Calculated properties

## ordered Ge1.5Si1.5N4 in C2, +2.4% [001] uniaxial strain, lateral dimensions fixed
GLLB-SC results
remark: doubtful
hole effective mass m_h* harmonically averaged over directions: 1.450 m0

## InGaAl2S5O in P1, (001) plane strained biaxially by +3%
r2SCAN results
remark: doubtful
hole effective mass m_h* harmonically averaged over directions: 1.019 m0

## PbCl2-type SnCl2, (100) plane strained biaxially by +1.5%
rev-vdW-DF2 results
hole effective mass m_h* harmonically averaged over directions: 1.403 m0
strain energy: 0.944 meV atom⁻¹
average in-plane normal stress (+ tensile, − compressive): 0.549 GPa

## Na3TaNb2O9 in Amm2
PBEsol results
remark: doubtful
hole effective mass m_h* harmonically averaged over directions: 1.639 m0

## SnGeSe2 in Pmc21, -1% uniaxial strain along [100]
GLLB-SC results
hole effective mass m_h* harmonically averaged over directions: 0.404 m0

## ScAl4BN6 in P3m1, at the lattice parameters of GaAl4BN6
PBE results
hole effective mass m_h* harmonically averaged over directions: 1.076 m0

## corundum-type In2O3, (0001) plane strained biaxially by -0.8%
PBE+D3 results
remark: doubtful
hole effective mass m_h* harmonically averaged over directions: 1.621 m0

## Ge2In2O5 in P-3m1, at the lattice parameters of Ge2Ga2O5
rev-vdW-DF2 results
hole effective mass m_h* harmonically averaged over directions: 0.754 m0